Simulation summary

- TiHfN (Cmmm), +1.2% uniaxial strain along [010]: DFT-PBEsol cell parameter a 6.941 Å, cell length b 7.562 Å, cell length c 3.110 Å, D_calc 9.779 g/cm^3, mean distance to the closest neighbouring atom 2.123 Å, min. Ti–1NN distance 2.079 Å
- LiAg3Cl4 (P-43m), -2% biaxial strain in the (001) plane: DFT-PBE D_calc 3.821 g/cm^3, mean distance to the closest neighbouring atom 2.480 Å, min. Cl–1NN distance 2.401 Å, maximum distance from Cl to its first-shell neighbors 2.614 Å, strain component in the direction normal to (001) 3.303 %
- Hg2Cd4SSe5 (P3m1), +0.8% biaxial strain in the (11-20) plane: PBE+D3(BJ) average volume per atom 28.5 Å3/atom
- AlB3N2P2 (R3m), at 3 GPa: DFT-PBE hole conductivity effective mass (directional harmonic mean) 0.409 m0